With PET-OMAD-S (machine-learned potential), we obtain for PdAuSn8 in C222 (+2% biaxial strain in the (001) plane) a cell volume per atom of 24.6 Å³/atom.